First-principles data

[r2SCAN + spin-orbit coupling] SrCo₂In₅ in Immm: Co orbital magnetic moment (spin quantization axis along [0 1 3̄]) = 0.099 Bohr magnetons
[HSE06] a-Zr₁₈.₁₈Al₁₈.₁₈O₆₃.₆₄ (at.%), substitutional Cr on the Al site, mean over sites (remark: this method missed its lab check; a learned potential made the glass; only 1 of 6 sites gave a value): E_vert(+3→+2) referenced to the valence band maximum = 2.98 eV, energy separation from the vertical +3 → +2 level up to the conduction band edge = 2.46 eV
[r2SCAN] MnPt5Si in P4/mmm: bandwidth of hyperbolic dispersion = 0.00 eV
[r2SCAN] Ca₃AuSn₂ in P4/mmm: EFG Vzz (Au) = 11.4 ×10²¹ V/m², Au quadrupolar asymmetry parameter ηQ = 0.00, absolute value of eQV_zz/h at the gold nucleus = 150 MHz, highest nuclear quadrupole resonance frequency of gold = 75.1 MHz